SCAN+rVV10 gives neutral interstitial oxygen in PtPd5Ag4 (P4/mmm) (40-atom cell, from the pure elements) (remark: doubtful: it includes the strain energy of another functional's geometry) a formation energy of 0.90 eV.
r2SCAN gives a neutral Ge vacancy in LaPt6Ge3Si (P-6m2) (33-atom cell, from the pure elements) a formation energy of 1.15 eV.
HSE06 predicts that a neutral Al vacancy (site 3 of 5) in Al5P4Sb (Cm) (50-atom cell, from the pure elements) has a formation energy of 3.47 eV.
r2SCAN predicts that a neutral uranium vacancy in a sheet of UNI (24-atom cell, from the pure elements) has a formation energy of 4.96 eV.
HSE06 predicts that neutral interstitial hydrogen in Y3PtGa3 (P-1) (28-atom cell, from the pure elements) (remark: doubtful: it includes the strain energy of another functional's geometry) has a formation energy of -0.65 eV.
PBEsol gives a neutral palladium interstitial in Pd7SnSb2 (I4/mmm) (30-atom cell, from the pure elements) a formation energy of -0.34 eV.
PBEsol predicts that a neutral tellurium interstitial in Cu6NbWTe8 (P-4m2) (32-atom cell, from the pure elements) has a formation energy of 1.81 eV.
HSE06 predicts that neutral interstitial hydrogen in La3SbO7 (Cmcm) (44-atom cell, from the pure elements) has a formation energy of 1.67 eV.
r2SCAN predicts that a neutral aluminum vacancy in AlB2P3 (Pmm2) (48-atom cell, from the pure elements) (remark: doubtful) has a formation energy of 2.31 eV.
vdW-DF3-opt2 gives a neutral B vacancy (site 2 of 2) in Ga2B3P5 (Imm2) (30-atom cell, from the pure elements) (remark: doubtful: it includes the strain energy of another functional's geometry) a formation energy of 2.81 eV.
r2SCAN predicts that a neutral selenium-on-germanium antisite in Ni3GeSe4 (I-42m) (32-atom cell, from the pure elements) has a formation energy of 1.29 eV.
LDA predicts that neutral interstitial hydrogen in Cu2HgO4 (I4_1/amd) (28-atom cell, from the pure elements) (remark: doubtful: it includes the strain energy of another functional's geometry) has a formation energy of -1.42 eV.
SevenNet-0 (machine-learned potential) predicts that a neutral carbon vacancy (next to 3 Si and 1 Sn) in ordered Sn0.5Si1.5GeC (P3m1) (32-atom cell, from the pure elements) has a formation energy of -0.04 eV.
TM predicts that a neutral niobium-on-tantalum antisite (next to 8 Ta) in Ta6NbMo (Cmmm) (32-atom cell, from the pure elements) (remark: doubtful: it includes the strain energy of another functional's geometry) has a formation energy of -0.03 eV.
optB88-vdW predicts that a neutral Ir-on-V antisite in TaVMn2Ir2Al2 (P-4m2) (32-atom cell, from the pure elements) (remark: doubtful: it includes the strain energy of another functional's geometry) has a formation energy of 1.69 eV.
HSE06 predicts that a neutral Ca vacancy in CaYAgCu (F-43m) (32-atom cell, from the pure elements) (remark: doubtful: it includes the strain energy of another functional's geometry) has a formation energy of 1.91 eV.